Calculated properties

Task: estimate the TASK result for near-interface oxygen vacancy in a-HfO2/a-In2O3 (at a depth of 5.4 Å in amorphous HfO2 from interface 1) (remark: one site in one model; one charge is only metastable; the defect moves or rebonds away from this site; a lower structure may be missing; the same calculation in HSE06 missed its lab check).
Answer: +2/+1 CTL referenced to the VBM of amorphous In2O3 4.96 eV and +2/0 CTL referenced to the VBM of amorphous In2O3 3.95 eV